{"formula": "Ba2LiAgCu2As4", "sg": "P-4m2", "xc": "HSE03", "cell volume per atom [Å³ per atom]": 21}
{"formula": "orthorhombic Co6Zn2CdSi3", "sg": "Cmmm, orthorhombic", "xc": "PBEsol", "remark": "doubtful: it relaxed to a cell whose proportions differ from the given one's by over 8%", "electronic density of states near the Fermi level (within about 0.4 eV) [states/eV per atom]": 0.588, "modulus of rigidity (Hill average) [GPa]": 97.23, "Young's modulus (Voigt–Reuss–Hill average) [GPa]": 250.0, "frequency of the highest optical mode at Γ in the computed cell [1/cm]": 411.2, "energy of mixing ΔE_mix (reference states: Co2ZnSi and Co2CdSi, both in space group P4/mmm) [meV per atom]": 16.93, "Hill-averaged Poisson ratio": 0.286}
{"formula": "RuRh2Pt6", "sg": "C2/m", "xc": "PET-OMAD-S (machine-learned potential)", "lowest optical phonon frequency at Γ (imaginary shown as negative) [1/cm]": 84.68}
{"formula": "La2Pd3Zn6", "sg": "P-62m", "case": "(10-10) surface, 13.2 Å film", "xc": "r²SCAN", "workfunction [eV]": 3.6}
{"formula": "cubic GdAu2In", "sg": "Fm-3m, cubic", "xc": "MS-PBEl", "remark": "doubtful: it includes the strain energy of another functional's geometry", "enthalpy of formation [eV/atom]": -0.7}
{"formula": "GaAs (gallium arsenide)", "case": "Sb substitutional on Ga (Sb_{Ga}), on 1 of 16 sublattice sites", "experiment": "undoped GaAs (F-43m): band gap 1.42 eV (298 K, direct)", "xc": "r²SCAN", "calculated max. energy gap near EF [eV]": 0.394, "calculated gap between the highest occupied and lowest unoccupied levels [eV]": 0.000}
{"formula": "monoclinic Sn2GeSi3N8", "sg": "C2/m, monoclinic", "case": "Sb substitutional on Si (Sb_{Si}) (6-fold site), on 1 of 6 sublattice sites", "xc": "PBEsol+D3", "remark": "doubtful: it includes the strain energy of another functional's geometry", "ΔE_sub [eV]": 4.4}
{"formula": "Ca3YAu4", "sg": "Im-3m", "case": "neutral O interstitial, 32-atom cell, from the pure elements", "xc": "HSE06", "remark": "doubtful: it includes the strain energy of another functional's geometry", "E_form [eV]": -3.1}
{"formula": "edgarite (Nb3FeS6)", "sg": "P6322", "experiment": "ordered moment 3.8 μB (for Fe, 4.2 K)", "xc": "PBEsol", "electronic density of states near the Fermi level (within about 0.4 eV) [states/eV per atom]": 0.378, "degree of spin polarisation around EF [%]": 4.56, "maximum spin magnetic moment on a single atom [μ_B]": 0.542}
{"formula": "tetragonal ScTiCu4GaAl", "sg": "P4/mmm, tetragonal", "case": "Pb substitutional on Al (Pb_{Al}), on 1 of 4 sublattice sites", "xc": "HSE06", "ΔE_sub [eV]": 1.5}
{"formula": "tetragonal TaRu3Ge2", "sg": "P4/mmm, tetragonal", "xc": "r²SCAN", "enthalpy of formation [eV/atom]": -0.3}
{"formula": "BaIn3Bi", "case": "slab model of the (100) surface, ca. 7 Å thick, outermost indium exchanged for aluminum", "xc": "r²SCAN", "calculated E_gap [eV]": 0.0}
{"formula": "cubic Cs2TiF6 (cesium hexafluorotitanate)", "sg": "Fm-3m, cubic", "case": "(110)-oriented surface, film thickness 12.7 Å", "xc": "HISS+SOC", "electron affinity (EA) [eV]": 2.4}
{"formula": "orthorhombic Ti5Si", "sg": "Cmmm, orthorhombic", "xc": "r²SCAN", "cell volume per atom [Å³ per atom]": 16}
{"formula": "(10-11)-oriented rhombohedral Fe7Pt6 surface", "sg": "R-3m, rhombohedral", "case": "film thickness 4.1 Å", "xc": "PBEsol", "workfunction [eV]": 5.0}
{"formula": "monoclinic CaPb2O2Cl2", "sg": "C2/m, monoclinic", "case": "free-standing 2D crystal, layer count 2", "xc": "rVV10", "remark": "doubtful", "orientationally averaged effective hole mass (harmonic average) [m_e]": 5.059}